With RPBE, we obtain for Ni3SnGe2 (Immm) (slab: large) (remark: +0.93 eV and +0.92 eV on other faces) a ΔE_H* − ΔE_Cl* (RPBE) of 0.29 eV.

Calculations on brownmillerite Sr2In2O5(010) surface with r2SCAN meta-GGA (remark: may be polar) yield a specific surface energy of 1.63 J m⁻².

With r2SCAN+rVV10, we obtain for Cu4TiS4 (P-43m) a crystallographic density Dx of 4.68 g/cm³, a formation energy ΔEcp relative to the most competing phases of 8 meV atom⁻¹ and a cohesive energy of the solid of 4.46 eV atom⁻¹.

Calculations on Hf7Pd8Sn4Sb4 (I-4m2) with r2SCAN+rVV10 yield a shear modulus of 54 GPa and an elastic modulus of 142 GPa.

Calculations on La2NdAlBr3 (P4/mmm) with r2SCAN+rVV10 yield a crystallographic density Dx of 5.05 g/cm³, a formation energy ΔEcp relative to the most competing phases of 10 meV atom⁻¹ and a DOS at EF of 0.21 per eV per atom.

Calculations on VSbO2F6 (Amm2) with r2SCAN+rVV10 yield a volume of 12.3 Å³ per atom.

With r2SCAN meta-GGA, we obtain for Na3ReO4(O2) (I4/mcm) a net spin moment of 0.00 μB/atom.

Calculations on ScTa3C3 (Cmcm) with GGA-PBEsol yield a volume of 12.6 Å³ per atom.